[r²SCAN+rVV10] orthorhombic BaAg2(011)/hexagonal BN(0001) junction (remark: this method failed a lab check: work of separation): work of separation = 0.34 J/m²
[r²SCAN+rVV10] orthorhombic NiSi(111)/hexagonal TaB2(10-12) junction: work of separation = 4.11 J/m², shortest distance across = 1.97 Å, contact potential = 0.38 eV
[r²SCAN+rVV10] cubic NiMnSb(100)/cubic AgSbF6(100) junction (remark: this method failed a lab check: work of separation): work of separation = 1.21 J/m²
[r²SCAN+rVV10] tetragonal IrO2(100)/orthorhombic WTe2(001) junction: work of separation = 0.60 J/m², shortest distance across = 2.51 Å, contact potential = 1.60 eV
[r²SCAN+rVV10] rhombohedral SrZrN2(10-14)/orthorhombic Ag2GeS3(100) junction: work of separation = 0.89 J/m², shortest distance across = 2.21 Å
[r²SCAN+rVV10] film of Mo(110) on RuO2(110) (remark: this method failed its lab check): work of separation = 4.15 J/m², work of adhesion (at most twice the metal's surface energy) = 4.15 J/m², contact angle = 77 degrees
[r²SCAN+rVV10] monoclinic Cu2SiSe3(010)/cubic ScPtSb(110) junction: work of separation = 1.19 J/m², shortest distance across = 2.34 Å, interface dipole = 0.68 eV
[r²SCAN+rVV10] tetragonal AlInAs2(001) [zincblende (100)]/tetragonal K2UO4(001) junction: work of separation = 0.60 J/m², shortest distance across = 2.22 Å, interface dipole = 2.54 eV
[r²SCAN+rVV10] orthorhombic FeAl6(100)/monoclinic HfS3(001) junction (remark: this method failed a lab check: work of separation): work of separation = 1.31 J/m²
[r²SCAN+rVV10] hexagonal ZrTe(10-11)/orthorhombic LaYO3(110) junction (remark: this method failed a lab check: work of separation): work of separation = 1.80 J/m²
[r²SCAN+rVV10] tetragonal SrNb4O6(001)/tetragonal PdSe(001) junction (remark: this method failed a lab check: work of separation): work of separation = 1.77 J/m²
[r²SCAN+rVV10] film of Al(111) on NbC(001) (remark: this method failed its lab check): work of separation = 1.69 J/m², work of adhesion (at most twice the metal's surface energy) = 1.69 J/m², contact angle = 50 degrees
[r²SCAN+rVV10] film of Pt(111) on LaPO4(001) (remark: this method failed a lab check: a work of adhesion's change between two substrates): work of separation = 0.84 J/m², work of adhesion (at most twice the metal's surface energy) = 0.84 J/m², contact angle = 127 degrees
[r²SCAN+rVV10] cubic LaNi2(111)/hexagonal MoTe2(0001) junction (remark: this method failed a lab check: work of separation): work of separation = 0.92 J/m²
[r²SCAN+rVV10] cubic Ta3Al2C(100)/TiSi2(010) [Cmcm] junction: work of separation = 3.71 J/m², shortest distance across = 1.90 Å, contact potential = -0.11 eV
[r²SCAN+rVV10] orthorhombic MgTe2O5(010)/trigonal Pd3P2S8(0001) junction: work of separation = 0.13 J/m², shortest distance across = 2.80 Å, interface dipole = 0.92 eV
[r²SCAN+rVV10] P4/mmm TiAl(001) on Fm-3m CrN(100) (remark: this method failed a lab check: work of separation): work of separation = 3.76 J/m²
[r²SCAN+rVV10] P4/mbm Mo3B2(100) on 6H SiC(10-10) (remark: this method failed a lab check: work of separation): work of separation = 3.92 J/m²
[r²SCAN+rVV10] Cmcm Fe3Al2Si4(010) on P-3m1 Ho2O2Se(0001) (remark: this method failed a lab check: work of separation): work of separation = 1.85 J/m²
[r²SCAN+rVV10] cubic GeTe(100)/cubic InSb(100) junction: work of separation = 0.49 J/m², shortest distance across = 2.88 Å, interface dipole = 0.04 eV
[r²SCAN+rVV10] P4/mmm TiAl(101) on P21 Te2O5(10-1) (remark: this method failed a lab check: work of separation): work of separation = 5.11 J/m²
[r²SCAN+rVV10] I4/mmm Pt2Si(101) on C2/m As2Te3(001) (remark: this method failed a lab check: work of separation): work of separation = 1.09 J/m²
[r²SCAN+rVV10] trigonal Ta2C(10-10)/rhombohedral Ga2O3(10-11) junction (remark: this method failed a lab check: work of separation): work of separation = 3.59 J/m²
[r²SCAN+rVV10] monoclinic TaSe3(001)/tetragonal SrMoO4(101) junction (remark: this method failed a lab check: work of separation): work of separation = 0.33 J/m²
[r²SCAN+rVV10] Pbca PdSe2(001) on I41/amd BaCu2O2(001): work of separation = 0.88 J/m², shortest distance across = 2.39 Å, interface dipole = 1.39 eV
[r²SCAN+rVV10] Ta(110) on Al2O3(01−12) (corundum structure) (remark: this method failed a lab check: a work of adhesion's change between two substrates): work of separation = 2.04 J/m², work of adhesion (at most twice the metal's surface energy) = 2.04 J/m², contact angle = 107 degrees
[r²SCAN+rVV10] cubic BaNbO3(100)/hexagonal MoP(10-11) junction: work of separation = 2.43 J/m², shortest distance across = 2.11 Å, contact potential = -1.93 eV
[r²SCAN+rVV10] orthorhombic Si2N2O(110)/hexagonal SrIn2P2(0001) junction: work of separation = 1.57 J/m², shortest distance across = 2.10 Å, interface dipole = 0.82 eV
[r²SCAN+rVV10] tetragonal InGaAs2(100) [zincblende (110)]/tetragonal AgAlSe2(101) junction: work of separation = 0.54 J/m², shortest distance across = 2.46 Å, interface dipole = -0.44 eV
[r²SCAN+rVV10] hexagonal Ti3Se4(11-20)/hexagonal ScB2(11-20) junction: work of separation = 1.77 J/m², shortest distance across = 2.12 Å, contact potential = 0.76 eV
[r²SCAN+rVV10] rhombohedral Bi2Se3(0001)/tetragonal BaSe3(100) junction: work of separation = 0.33 J/m², shortest distance across = 3.14 Å, interface dipole = -0.19 eV
[r²SCAN+rVV10] tetragonal AlInAs2(100) [zincblende (110)]/tetragonal AgInS2(110) junction, coincidence cell 2: work of separation = 1.54 J/m², shortest distance across = 2.28 Å, interface dipole = -0.06 eV